## Ir(111) with one fcc-bound O atom per four top-layer Ir atoms (2×2 periodicity), surface Ir atom (bonded to H and 9 Ir; 1.2 Å below the adsorbate-free surface's top heavy atom) beside adsorbed atomic H, adsorbate coverage of 0.98 per nm²
PBEsol ΔSCF on r²SCAN+rVV10 geometries results
Fermi-referenced Ir 4f7/2 XPS binding energy calibrated to a single measured peak: 60.39 eV
Ir 4f7/2 binding energy shift relative to the substrate peak: -0.42 eV